When monoclinic Al2GeO4(OH)2 (C2/c, #15) is calculated with DFT-r2SCAN, the minimum oxygen–hydrogen bond distance d_min is 0.96 Å, the minimum germanium–oxygen bond distance d_min is 1.76 Å and the minimum aluminum–oxygen bond distance d_min is 1.85 Å.

When tetragonal BaMn2V2O8 (I4_1/acd, #142) (at 600 K) is calculated with r2SCAN+U, the upper cut-off frequency enclosing 50% of the integrated spectral thermal conductivity κ(ω) is 50 1/cm and the upper cut-off frequency enclosing 90% of the integrated spectral thermal conductivity κ(ω) is 246 1/cm.